Simulation summary

Q: What does N12 give for Fe6GeO8 (space group Fm-3m) (at 6 GPa)?
A: The net moment is 0.80 μB/atom.

Task: estimate the HSE result for MnFe5GeGa (space group #38) (+1.5% uniaxial strain along [010]).
Answer: net moment 2.33 μB/atom

Task: estimate the r²SCAN result for La2FeAlO6 (space group #12) (+3% biaxial strain in the (001) plane).
Answer: net moment 0.50 μB/atom

Task: estimate the optPBE-vdW result for Ca2CrO4 (space group #139) (+4.5% shear strain between [110] and [001]).
Answer: net moment 0.28 μB/atom